| Crystal | Symmetry | Case | Theory | Remark | Result |
|---|---|---|---|---|---|
| RhAsP | P2$_{1}$ | - | rSCAN | doubtful: it includes the strain energy of another functional's geometry | formation energy from the elements -0.63 eV per atom |
| Fe$_{2}$Pd$_{8}$Al | C2/m | (100)-oriented surface, t$_{film}$ = 13.2 Å | GGA-PBEsol | - | vacuum work function 4.48 eV |
| HfTiS$_{4}$ | C2/m | freestanding sheet, 1L | r2SCAN+rVV10 | - | cleavage energy 0.31 J/m^2 |
| Na$_{2}$BeGeAs$_{2}$ | P3m1 | neutral germanium self-interstitial, 54-atom supercell, referenced to the pure elements | AM05 | doubtful: it includes the strain energy of another functional's geometry | formation energy 2.17 eV |